Computed values

Formula  Symmetry  System  Functional  Remark  Result
Sc₄AgCu  No. 123  (110)-oriented surface, 9.1 Å film  HISS  -  work function 3.26 eV
ordered CsK₀.₅Rb₀.₅As₃  No. 42  -  HSE12  -  calculated band gap 1.00 eV
Ni3Sn2  R-3m  (10-11) surface, 13.2 Å film  r2SCAN  -  density of states within about 0.2 eV of the Fermi level 0.657 states/eV per atom
Ti2Pt2NiCuAl2  P-4m2  Zn substituting for Cu, 1 in 4  r2SCAN+rVV10  -  density of states within about 0.4 eV of the Fermi level 0.544 states/eV per atom
Y2NiF8  C2/m  (110) surface, 5.5 Å film  SOGGA  -  ionization potential 5.51 eV
TaIr3Si2  P4/mmm  -  rev-vdW-DF2  -  volume 14.1 Å³ per atom
Hf2ZrTiN4  C2/m  (010) surface, 6.3 Å film  r2SCAN  -  mean distance to the nearest neighbour 2.076 Å; distance between the film's outermost nuclei 4.950 Å; shortest distance between two atoms 2.000 Å
ordered CdS₀.₂Se₀.₆Te₀.₂  No. 160  (112̄0)-oriented surface, 6.5 Å film  HSE06  -  ionization potential 6.08 eV
HFeO₂  No. 1  V(O) (q = 0) (site 4 of 4), 32-atom cell, from the pure elements  r2SCAN+rVV10  -  formation energy 4.05 eV
BaIr₂B₂  No. 139  O(B), 1 in 10  PBEsol  -  substitution energy -2.80 eV
VSn₂  -  (0001)-oriented slab, about 7 Å thick  HSE06  -  density of states within about 0.2 eV of the Fermi level 0.393 states/eV per atom; spin polarisation near the Fermi level -38.27 %; largest spin moment on one atom 2.739 μB
Pt₂NiCu₃  No. 12  (100)-oriented surface, 15.6 Å film  LDA  -  density of states within about 0.2 eV of the Fermi level 0.704 states/eV per atom
Ba₂AgSbO₆  No. 87  (100)-oriented surface, 11.2 Å film  vdW-DF-cx  doubtful: it includes the strain energy of another functional's geometry  surface energy 1.17 J/m²
AuAl  No. 140  Si(Al), 1 in 16  r2SCAN  -  substitution energy 0.63 eV
Y₆VO₁₂  No. 148  v(O) (q = 0) (next to 1 V), 38-atom cell, from the pure elements  r2SCAN  -  formation energy -0.92 eV
ordered ScAs₀.₅Sb₀.₅  No. 194  Sn(Sb), 1 in 8  r2SCAN  -  density of states within about 0.4 eV of the Fermi level 0.255 states/eV per atom
Ti₂CuAl₃  No. 194  -  MS1  -  net magnetic moment 0.27 μB per atom
CsNa₂F₃  No. 71  (010)-oriented surface, 6.9 Å film  HSE12s  -  electron affinity 0.88 eV
MgInAlO₄  No. 8  Cd(Al) (4-fold site), 1 in 4  HSE06  doubtful: it includes the strain energy of another functional's geometry  substitution energy 6.38 eV
CuTeSe  No. 198  P(Se), 25% P  vdW-DF  -  density of states within about 0.4 eV of the Fermi level 0.685 states/eV per atom
ordered ZnS₀.₂Se₀.₄Te₀.₄  No. 8  -  r2SCAN+D3(BJ)-ATM+SOC  -  calculated band gap 1.36 eV
LaCuCoP₂  No. 119  (100)-oriented surface, 5.9 Å film  MACE-MPA-0 (machine-learned potential)  -  surface energy 1.18 J/m²
MoFe2Pt3  P4/mmm  (110) surface, 5.7 Å film  PBEsol  -  surface energy 2.72 J/m²
lithium niobate-type MgTiO₃  -  titanium-site vanadium, 1 in 8  B3PW91  -  calculated gap between filled and empty levels 2.699 eV; net spin moment of the cell 1 μB; largest spin moment on one atom 0.936 μB
ordered Cs₀.₅Rb₀.₅LiMoO₄  No. 143  -  rSCAN  doubtful: it includes the strain energy of another functional's geometry  energy of mixing from RbLiMoO4 and CsLiMoO4 in the P63 structure 1.650 meV/atom
ordered Hf₀.₂₅Zr₀.₅Ti₀.₂₅N  No. 119  Hf(Ti) (q = 0), 32-atom cell  r2SCAN+rVV10  -  density of states within about 0.4 eV of the Fermi level 0.362 states/eV per atom
Cs₂KInCl₆  No. 225  (110)-oriented surface, 15.4 Å film  HSEsol+SOC  -  electron affinity 2.76 eV
LaZnF₅  No. 15  Cuᵢ (q = 0), 28-atom cell  r2SCAN  -  largest shift of a host atom 1.644 Å
SrCa2Zn9  C2/m  -  HSE06  -  density of states within about 0.4 eV of the Fermi level 0.366 states/eV per atom
Mg₁₄GaSn  No. 38  Hᵢ (q = 0), 32-atom cell  LAK  -  density of states within about 0.4 eV of the Fermi level 0.347 states/eV per atom
LaY₄Se₅  No. 166  Hᵢ (q = 0), 30-atom cell, from the pure elements  r2SCAN+SOC  -  formation energy -0.18 eV
ordered HgSe₀.₅Te₀.₅  No. 115  Br(Se), 1 in 8  HSE06  -  calculated gap between filled and empty levels 0.000 eV